{"formula": "orthorhombic LaHfC", "sg": "Pmmn", "xc": "DFT-PBEsol", "computed band gap [eV]": 0.00}
{"formula": "rhombohedral W2GaC", "sg": "R3m", "xc": "DFT-HSE06", "computed band gap [eV]": 0.00}